First-principles data

Within r²SCAN+rVV10//rev-vdW-DF2, the reaction MoH2Cp2* → MoHCp2* + H* on Mo(110) precovered with 11.4 H per nm² (1.75 nm² cell) (remark: the same calculation in rev-vdW-DF2 missed its lab check on clean surfaces' barriers; an adsorbed state may be short-lived) is found to have an activation barrier from the adsorbed reactant of 0.41 eV. dissociation of adsorbed WOCl into WO* and Cl* on Si-terminated t-WSi₂(112) (tetragonal) was studied in optB88-vdW//rev-vdW-DF2 (remark: the same calculation in rev-vdW-DF2 missed its lab check), where its activation barrier from the adsorbed reactant equals 0.56 eV. Within optB88-vdW//rev-vdW-DF2, the reaction CH2C(O)CHC(O)O* → CH2C(CH)O* + CO2* on Cu(111) (remark: the same calculation in rev-vdW-DF2 missed its lab check) is found to have an activation barrier from the adsorbed reactant of 1.06 eV. Within r²SCAN+rVV10//rev-vdW-DF2, SiHI₂(ads) → SiI₂(ads) + H(ads) on CoSi(100) with mixed Co/Si termination (remark: the same calculation in rev-vdW-DF2 missed its lab check; the slab's lower magnetic state isn't used) is found to have an activation barrier from the adsorbed reactant of 0.05 eV. the reaction Mo((CH3)3CN)(N(CH3)2)2* → Mo(N(CH3)2)2* + (CH3)3CN* on Mo/N-terminated β-Mo2N(001) was studied in RPBE//rev-vdW-DF2 (remark: the program warned about an electronic state; the barrier may be too low, as DFT didn't follow the whole path), where its activation barrier from the adsorbed reactant equals 0.77 eV. Within rev-vdW-DF2, Ti(CH₃)₂(ads) → Ti(CH₂)(CH₃)(ads) + H(ads) on TiN(100) with mixed N/Ti termination (remark: this method missed its lab check; the barrier may be too low, as DFT didn't follow the whole path; the top lies below the separated reactants or products) is found to have an activation barrier from the adsorbed reactant of 0.67 eV. dissociation of adsorbed SiBrI into SiBr* and I* on Si-terminated t-MoSi₂(112) (tetragonal) was studied in r²SCAN+rVV10//rev-vdW-DF2 (remark: the same calculation in rev-vdW-DF2 missed its lab check), where its activation barrier from the adsorbed reactant equals 0.10 eV. Within rev-vdW-DF2, the reaction Hacac* → acac* + H* on Al-terminated RuAl(100) (Hacac: acetylacetone (enol), acac: acetylacetonate) (remark: this method missed its lab check) is found to have an activation barrier from the adsorbed reactant of 1.16 eV and an energy of the transition state relative to the gas-phase reactant of -1.46 eV. Within optB88-vdW//rev-vdW-DF2, decomposition of adsorbed RhCl(CO) to adsorbed RhCl and adsorbed CO on Rh(111) with 7.9 preadsorbed O atoms per nm² (A = 1.01 nm²) (remark: the same calculation in rev-vdW-DF2 missed its lab check on clean surfaces' barriers; the layer rearranges into a higher form than its reference, and a lower one may exist; the barrier may be too high, as the path starts above the reactants' lowest state; the search may have missed a lower arrangement of the layer) is found to have an activation barrier from the adsorbed reactant of 1.02 eV and a reverse activation barrier from the separately adsorbed products of 0.79 eV. Within RPBE//rev-vdW-DF2, the reaction Co(iPr-dad)* → Co(CH3CH(CH3)NCHCHNC(CH3)CH3)* + H* on Al/Co-terminated CoAl(110) (iPr-dad: 1,4-diisopropyl-1,4-diazabutadiene) is found to have an activation barrier from the adsorbed reactant of 0.20 eV. the dissociation step *CH₂NC → *CH₂ + *CN on the (110) facet of RhAl terminated by both Al and Rh was studied in RPBE//rev-vdW-DF2, where its activation barrier from the adsorbed reactant equals 0.63 eV. Within r²SCAN+rVV10//rev-vdW-DF2, SiF₃N(CH₃)₂* → N(CH₃)₂* + SiF₃* on Si-terminated NiSi₂(111) (remark: the same calculation in rev-vdW-DF2 missed its lab check) is found to have an activation barrier from the adsorbed reactant of 0.63 eV and an energy of the transition state relative to the gas-phase reactant of 0.09 eV. Within r²SCAN+rVV10//rev-vdW-DF2, the reaction CH3CH2CH2CH3* → CH3CH2CH2CH2* + H* on Si-terminated CoSi2(111) (remark: the same calculation in rev-vdW-DF2 missed its lab check) is found to have an activation barrier from the adsorbed reactant of 1.14 eV and an energy of the transition state relative to the gas-phase reactant of 0.77 eV. Within r²SCAN+rVV10//rev-vdW-DF2, the reaction CH3CNC* → CH3C* + CN* on Ni-terminated δ-Ni2Si(100) (axes b < a < c) (remark: the same calculation in rev-vdW-DF2 missed its lab check) is found to have an activation barrier from the adsorbed reactant of 0.72 eV. the reaction SiH3Br* → SiH2Br* + H* on W(110) was studied in r²SCAN+rVV10//rev-vdW-DF2 (remark: the same calculation in rev-vdW-DF2 missed its lab check; it probably has a faster way to split), where its activation barrier from the adsorbed reactant equals 0.02 eV and its energy of the transition state relative to the gas-phase reactant equals -3.23 eV. the reaction SiCl3F* → SiCl2F* + Cl* on Si-terminated IrSi(011) (axes b < a < c) was studied in optB88-vdW//rev-vdW-DF2 (remark: the same calculation in rev-vdW-DF2 missed its lab check), where its activation barrier from the adsorbed reactant equals 0.87 eV and its energy of the transition state relative to the gas-phase reactant equals 0.34 eV. CH₃C(CH₃)C(CH₃)CH₃(ads) → CH₃C(CH₂)C(CH₃)CH₃(ads) + H(ads) on the Ru(0001) surface was studied in rev-vdW-DF2 (remark: this method missed its lab check), where its activation barrier from the adsorbed reactant equals 0.21 eV and its energy of the transition state relative to the gas-phase reactant equals -0.98 eV. the reaction O2* → 2 O* on Ru/Si-terminated CsCl-type RuSi(110) precovered with 13.4 O per nm² (A = 0.97 nm²) was studied in optB88-vdW//rev-vdW-DF2 (remark: the same calculation in rev-vdW-DF2 missed its lab check on clean surfaces' barriers; the surface itself rearranges; the layer rearranges into a higher form than its reference, and a lower one may exist; an adsorbed state may be short-lived; it may split as it lands; the layer has a lower arrangement that the search missed; may include a further rebuilding of the surface; the path may rise further; only an estimate, as no saddle converged), where its activation barrier from the adsorbed reactant equals 0.09 eV. the reaction Co(iPr-amd)* → Co* + iPr-amd* on Co(0001) (iPr-amd: N,N'-diisopropylacetamidinate) was studied in rev-vdW-DF2 (remark: this method missed its lab check), where its activation barrier from the adsorbed reactant equals 0.55 eV. Within rev-vdW-DF2, dissociation of adsorbed CHCCHC into CHCCC* and H* on Al-terminated θ-CuAl₂(001) (remark: this method missed its lab check; the surface itself rearranges) is found to have an activation barrier from the adsorbed reactant of 1.17 eV. the reaction Ir(Cp)* → Ir* + (Cp)* on Al/Ir-terminated IrAl(110) was studied in r²SCAN+rVV10//rev-vdW-DF2 (remark: the same calculation in rev-vdW-DF2 missed its lab check; DFT didn't follow the whole path), where its activation barrier from the adsorbed reactant equals 1.67 eV. CH₂CHC(ads) → CH₂CC(ads) + H(ads) on the Ir(211) surface was studied in optB88-vdW//rev-vdW-DF2 (remark: the same calculation in rev-vdW-DF2 missed its lab check), where its activation barrier from the adsorbed reactant equals 0.49 eV. Within RPBE//rev-vdW-DF2, cleavage of hydrogen from surface-bound CHNH₂, with CHNH and H both staying adsorbed, on Mo₃Si(110) terminated by silicon is found to have an activation barrier from the adsorbed reactant of 1.23 eV. SiH₃ loss from the ring (cyclo[CH(SiH₃)CHCHCHCH]* → (Cp)* + SiH₃*) on the Si-terminated (011) face of PtSi with axes b < a < c was studied in rev-vdW-DF2 (remark: this method missed its lab check), where its activation barrier from the adsorbed reactant equals 1.53 eV and its energy of the transition state relative to the gas-phase reactant equals -0.49 eV. iodine transfer from adsorbed TiI₂ to the Si-terminated TiSi(210) surface (b < c < a setting) to form adsorbed TiI was studied in r²SCAN+rVV10//rev-vdW-DF2 (remark: the same calculation in rev-vdW-DF2 missed its lab check), where its activation barrier from the adsorbed reactant equals 1.14 eV. the surface step [AlH(Me-amd)]_ads → [AlH]_ads + [Me-amd]_ads on the Ni(111) facet (Me-amd: N,N'-dimethylacetamidinate) was studied in RPBE//rev-vdW-DF2, where its activation barrier from the adsorbed reactant equals 0.11 eV. Within r²SCAN+rVV10//rev-vdW-DF2, the CHCHCHC* fragmentation step giving CHCHC* + CH* on an Pt(111) slab (remark: the same calculation in rev-vdW-DF2 missed its lab check) is found to have an activation barrier from the adsorbed reactant of 1.09 eV. the reaction COH* → CO* + H* on N-terminated ε-TaN(10-11) was studied in rev-vdW-DF2 (remark: this method missed its lab check), where its activation barrier from the adsorbed reactant equals 0.50 eV. Within rev-vdW-DF2, cleavage of hydrogen from surface-bound CH₂NH₂, with CH₂NH and H both staying adsorbed, on Al₃Ta(110) terminated by aluminum (remark: this method missed its lab check) is found to have an activation barrier from the adsorbed reactant of 1.12 eV.